* zinc-blende BAs(110) slab, 20.4-Å-thick slab: PET-MAD-S 1.6 (machine-learned potential) surface energy 1.60 J/m²
* CrB-type HfNi(001) slab, 12.0-Å-thick slab: GGA-PBEsol calculated band gap 0.00 eV